First-principles data

| Compound | Case | Method | Result |
|---|---|---|---|
| Σ3 (111)[1-10] symmetric tilt grain boundary in bcc Mo | loaded normal to the GB at 0 K, lateral dimensions fixed, 30-site bicrystal, minimum width 4.5 Å, GB spacing 14 Å, 520 eV cutoff, strain relative to the clean bicrystal length, tension positive | RPBE | normal component of stress at 0% extension -0.8 GPa; normal component of stress at 3% extension 7.9 GPa; normal component of stress at 6% extension 15.1 GPa; normal component of stress at 9% extension 20.7 GPa; normal component of stress at 12% extension 25.3 GPa; normal component of stress at 15% extension 29.1 GPa |
| Ni substituting for W at the Σ7 (321)[-111] symmetric tilt grain boundary in bcc W | 1 Ni/(0.38 nm² GB), tension ⊥ GB, T = 0 K, fixed lateral cell, 60-site bicrystal, min. width 5.5 Å, GB–GB distance 13 Å, ε vs. clean bicrystal length, tension > 0 | PBEsol | normal component of stress at 0% extension 7.0 GPa; normal component of stress at 3% extension 17.5 GPa; normal component of stress at 6% extension 25.8 GPa; normal component of stress at 9% extension 31.9 GPa; normal component of stress at 9.75% extension 33.0 GPa |